First-principles data

We ran r²SCAN+SOC on a (100) surface slab of Ag3Sn (roughly 7 Å in thickness, outermost Ag sites occupied by Cu) and found that its vacuum work function is 4.50 eV.
We ran DFT (PBEsol) on the (100) NiFe surface [Pmmn, orthorhombic] (d_slab = 3.8 Å) and found that its vacuum work function is 4.35 eV.
When the (11-20) TiTaCN surface [R3m, rhombohedral] (d_slab = 4.6 Å) is calculated with DFT (PBEsol), the vacuum work function is 3.94 eV.
When the (001) TiSi2-type titanium digermanide surface (d_slab = 6.6 Å) is calculated with DFT (PBEsol), the vacuum work function is 4.12 eV.
We ran DFT (PBE) on the (010) surface of Sn2Si3CGe4 [Cm] (7.8 Å film) and found that its vacuum work function is 4.52 eV.
We ran DFT (PBEsol) on the (0001) Ti3N2 surface [R-3c, rhombohedral] (d_slab = 7.2 Å) and found that its vacuum work function is 4.67 eV.
When the (010) marcasite-type ruthenium ditelluride surface [Pnnm, orthorhombic] (d_slab = 12.8 Å) is calculated with DFT (PBEsol), the vacuum work function is 4.67 eV.
When the (11-20) NiZnGaBi surface [P3m1, trigonal] (d_slab = 6.1 Å) is calculated with DFT-LDA, the vacuum work function is 4.72 eV.
We ran r2SCAN meta-GGA on a (100) slab of Co3B (tricobalt boride) [Pnma, orthorhombic] (d_slab = 7.6 Å) and found that its vacuum work function is 4.51 eV.
We ran optB88-vdW on an isolated sheet of NbSnS3Se [Cm, monoclinic] (thickness 1 layer) and found that its vacuum work function is 5.71 eV.
We ran WC on the (010) ordered W0.25Mo0.75 surface [Cmmm, orthorhombic] (d_slab = 4.4 Å) and found that its vacuum work function is 4.24 eV.
We ran DFT (PBE) on the (110) ordered Hf0.5Ti0.5N surface [P4/mmm, tetragonal] (d_slab = 6.6 Å) and found that its vacuum work function is 2.39 eV.
When the (11-20) Li4Ag2PbBi surface [R3m, rhombohedral] (d_slab = 4.7 Å) is calculated with DFT (PBEsol), the vacuum work function is 3.75 eV.
We ran DFT (PBEsol) on the (10-10) surface of TiMoN2 [P-3m1] (9.8 Å film) and found that its vacuum work function is 4.27 eV.
We ran DFT (PBEsol) on the (010) ordered TiSi0.5Ge0.5 surface [C2/m, monoclinic] (d_slab = 5.4 Å) and found that its vacuum work function is 4.12 eV.
When a (001) surface slab of Cu (copper) (roughly 14 Å in thickness, outermost Cu sites occupied by Ru) is calculated with r²SCAN+rVV10, the vacuum work function is 5.39 eV.
We ran DFT (PBEsol) on a (100) surface slab of FeAs2 (iron diarsenide) (roughly 10 Å in thickness, outermost As sites occupied by P) and found that its vacuum work function is 4.88 eV.
We ran DFT (PBE) on the (001) TiAl2 surface [Cmcm, orthorhombic] (d_slab = 5.6 Å) and found that its vacuum work function is 4.14 eV.
We ran DFT (PBEsol) on the (110) TiNbRuAl2 surface [I4mm, tetragonal] (d_slab = 8.7 Å) and found that its vacuum work function is 4.32 eV.
We ran DFT (PBEsol) on the (11-20) LuHf2Zr surface [P-6m2, hexagonal] (d_slab = 8.1 Å) and found that its vacuum work function is 3.16 eV.
We ran DFT (PBE) on the (010) Bi4PO4Cl surface [C2/m, monoclinic] (d_slab = 5.8 Å) (remark: doubtful) and found that its vacuum work function is 3.59 eV.
When the (110) B2 TiZn surface [Pm-3m, cubic] (d_slab = 4.4 Å) is calculated with DFT (PBE), the vacuum work function is 3.76 eV.
When a (110) slab of TaTe4 (tantalum tetratelluride) [P4/mcc, tetragonal] (d_slab = 13.8 Å) is calculated with r2SCAN meta-GGA, the vacuum work function is 3.95 eV.
When the (11-20) ordered Ta0.5Nb0.5N surface [P-6m2, hexagonal] (d_slab = 10.3 Å) is calculated with DFT (PBE), the vacuum work function is 3.94 eV.
We ran DFT-LDA on a (110) film of CuGaAl (about 8 Å thick) and found that its vacuum work function is 4.98 eV.
We ran DFT (PBE) on the (010) surface of VPtNi [Imm2] (9.1 Å film) and found that its vacuum work function is 4.55 eV.
When the (010) surface of MnP-type ZrTe [Pnma] (9.3 Å film) is calculated with DFT-LDA, the vacuum work function is 3.99 eV.
When the (110) TiRuNiAl surface [P4mm, tetragonal] (d_slab = 6.4 Å) is calculated with r2SCAN meta-GGA, the vacuum work function is 4.64 eV.
We ran r2SCAN meta-GGA on the (110) ordered Cs0.25Rb0.75 surface [Fm-3m, cubic] (d_slab = 16.0 Å) and found that its vacuum work function is 2.20 eV.
When the (100) WTiO4 surface [Cmmm, orthorhombic] (d_slab = 13.3 Å) is calculated with DFT (PBEsol), the vacuum work function is 4.80 eV.
We ran DFT-LDA on a (0001) surface slab of Rh (rhodium) (ca. 11 Å thick) and found that its vacuum work function is 5.68 eV.
When a (001) surface slab of TaC (tantalum carbide) (ca. 11 Å thick) is calculated with DFT (PBE), the vacuum work function is 3.44 eV.